According to DFT-r2SCAN, monoclinic Mg2Cu4Zn3 (space group No. 12) has an unscreened Drude plasma energy of 7.96 eV, a smallest eigenvalue of the unscreened plasma frequency tensor of 7.57 eV, a lowest plasmon energy of 12.65 eV, a −ε_1/ε_2 at 633 nm of 0.71, a solar-weighted absorptance of an optically thick sample of 24 % and a daylight transmission at 10 nm thickness of 29 %.
At the DFT-r2SCAN level, orthorhombic ErFe5P3 (space group No. 62) shows a total magnetic moment μ_tot excluding 4f electrons of 0.00 μB per formula unit.
According to DFT-r2SCAN, hexagonal V4AlC2S (space group No. 187) has an Im ε_inter at ħω = 3 eV of 14 and an Im ε_inter at ħω = 5 eV of 14.
According to DFT-r2SCAN, BaSrCu2As4 (space group Amm2) has a CIELAB lightness L* of 69, a redness (a*) of 4, a CIELAB b* of 6 and a C*_ab of 7.
According to r2SCAN+rVV10, orthorhombic Rb3ZnBr5 (space group No. 62) has a principal EFG component V_zz at the Zn site of 1.16 ×10²¹ V/m², an asymmetry parameter η of the Zn EFG tensor of 0.75, a magnitude of the Zn quadrupole coupling constant of 3.43 MHz and a Zn NQR frequency ν_NQR (highest line) of 0.946 MHz.
At the r2SCAN+rVV10 level, C2HK5N4 (space group P4/ncc) shows a principal EFG component V_zz at the H site of 0.018 ×10²¹ V/m², an asymmetry parameter η of the H EFG tensor of 0.00, a magnitude of the H quadrupole coupling constant of 0.0012 MHz and a H NQR frequency ν_NQR (highest line) of 0.0009 MHz.
According to DFT-r2SCAN, tetragonal CuSn4 (space group No. 139) has an average QTAIM charge of Cu of -0.24 e and an average QTAIM charge of Sn of 0.06 e.
At the DFT-r2SCAN level, orthorhombic rubidium fluoroberyllate (space group No. 62) shows an electron effective mass of 0.51 m0.